WC gives SrB2SiS6 (P1) (remark: doubtful: it includes the strain energy of another functional's geometry) a formation energy of -0.91 eV per atom.
LAK gives tetragonal Fr<sub>2</sub>RbBiH<sub>5</sub>F (I4mm, No. 107) (remark: doubtful: it includes the strain energy of another functional's geometry) a formation energy of -0.53 eV per atom.